r2SCAN gives rhombohedral RuYF₆ (R-3, No. 148) a number of electrons in occupied 4d states per Y atom of 0.9, a VBM-referenced center of mass of the occupied Y 4d partial DOS of -6.01 eV, a number of electrons in occupied 4d states per Ru atom of 6.0, a VBM-referenced center of mass of the occupied Ru 4d partial DOS of -2.33 eV, a number of electrons in occupied 2p states per F atom of 5.6 and a VBM-referenced center of mass of the occupied F 2p partial DOS of -5.44 eV.
r2SCAN gives orthorhombic Al₅CuIrSr (Imm2, No. 44) a width of the energy range where the principal components of Re ε differ in sign of 0.00 eV and a mean ε2 over 800–2500 nm (interband only, no Drude term) of 38.
r2SCAN predicts that Hf6Fe5Rh (Immm) has a net magnetization of 0.00 Bohr magnetons per atom.
r2SCAN+rVV10 predicts that monoclinic PuBiRb₂S₄ (P2/m, No. 10) has a net magnetization of 0.00 Bohr magnetons per atom.
r2SCAN predicts that tetragonal InRu₄Ti₅ (P4/mmm, No. 123) has a number of electrons in occupied 5p states per In atom of 2.5 and an E_F-referenced center of mass of the occupied In 5p partial DOS of -3.41 eV.
r2SCAN gives orthorhombic ordered Ba₀.₅Ca₀.₅Si (Amm2, No. 38) a DOS at the Fermi level of 0.30 per eV per atom.
r2SCAN+rVV10 gives monoclinic SrRa₅S₆ (C2/m, No. 12) a nearest-neighbour Sr–S distance of 3.12 Å and a nearest-neighbour Ra–S distance of 3.24 Å.
r2SCAN+rVV10 gives tetragonal PdLa₅Se₄ (I4/mmm, No. 139) an imaginary part of the dielectric constant due to interband transitions at 3 eV of 4.1 and an imaginary part of the dielectric constant due to interband transitions at 5 eV of 7.4.
r2SCAN predicts that Zr2IrCu (P21/m) has a real relative permittivity (n² − k²) at 633 nm of 0.16 and an ε″(633 nm) of 21.
r2SCAN predicts that monoclinic Pt₄Rh₂Ni₃ (C2/m, No. 12) has a total DOS at the Fermi energy calculated with SOC of 1.02 per eV per atom and an E_coh (SOC) of 5.04 eV/atom.
r2SCAN predicts that tetragonal CrCeN₂H (P4/mmm, No. 123) has a DOS effective mass m_d* of the conduction band of 1.8 m0, an effective density of states for electrons at T = 300 K of 6.3e+19 per cm³, an E(next same-spin CB) − E(lowest CB) of 0.08 eV, a hole effective mass m_h* of 6.1 m0, a density of states effective mass of holes of 14 m0 and a VB effective density of states at 300 K of 1.4e+21 per cm³.
r2SCAN shifted to the HSE06 gap + spin-orbit coupling predicts that monoclinic BiCa₄SbI₂ (P2/m, No. 10) has a RI (589 nm, ⊥ bc plane) of 2.91, a refractive index n_b at 589 nm of 3.15 and a refractive index at 589 nm for light polarized along c of 3.17.
r2SCAN+rVV10 gives rhombohedral Tm₂GeI₂ (R-3m, No. 166) a magnitude of e²qQ/h at the I site of 14.2 MHz and a highest NQR transition frequency for I of 4.27 MHz.
HSE06 predicts that orthorhombic CrBaO₃ (C222₁, No. 20) has a computed band gap of 1.99 eV.
r2SCAN+rVV10 predicts that monoclinic C₁₁H₂₀Cl₂GeN₂ (Cc, No. 9) has an electron effective mass m* of 5.50 m0.
r2SCAN predicts that monoclinic Ga₂Ba₂Ge (C2/m, No. 12) has an incompressibility of 34 GPa.
r2SCAN predicts that Mg2Pt5Si (Pbam) has a Pt 5d projected DOS at the Fermi level (states/eV per Pt atom) of 0.10 and a Si 3p projected DOS at the Fermi level (states/eV per Si atom) of 0.15.
r2SCAN gives rhombohedral Np₃CeNa₄S₈ (R-3m, No. 166) an electron effective mass m* of 0.55 m0.
HSE06 gives orthorhombic strontium tungstate (Cmc2₁, No. 36) a computed band gap of 3.75 eV.
r2SCAN+rVV10 predicts that monoclinic BiY₂Cs₃Se₆ (C2/m, No. 12) has an electric field gradient (EFG) V_zz at yttrium nuclei of 1.66 ×10²¹ V/m², a η of the EFG at Y of 0.03, an electric field gradient (EFG) V_zz at bismuth nuclei of -6.54 ×10²¹ V/m², a η of the EFG at Bi of 0.04, a magnitude of e²qQ/h at the Bi site of 66.7 MHz and a highest NQR transition frequency for Bi of 11.1 MHz.
r2SCAN+rVV10 gives tetragonal Mg₂KRb₂Cl₇ (I4/mmm, No. 139) a valence-band separation E_v1 − E_v2 of 0.00 eV.
r2SCAN gives orthorhombic RhPrGe (Pnma, No. 62) a plasma energy of 3.34 eV, an RMS Fermi velocity of 3.52 ×10⁵ m/s, a product of electrical resistivity ρ and carrier mean free path λ of 17.1 ×10⁻¹⁶ Ω m², a lowest plasma frequency ω_p of 3.02 eV, a maximum plasma energy ħω_p of 3.66 eV and an electrical resistivity times electron mean free path (ρ·λ) for transport along the best axis of 14.3 ×10⁻¹⁶ Ω m².
r2SCAN gives Ti3Rh4In (R-3m) a real relative permittivity (n² − k²) at 633 nm of 7.2 and an ε″(633 nm) of 17.
r2SCAN gives TiNbCuAu (P4mm) a number of electrons in occupied 5d states per Au atom of 9.5 and an E_F-referenced center of mass of the occupied Au 5d partial DOS of -5.53 eV.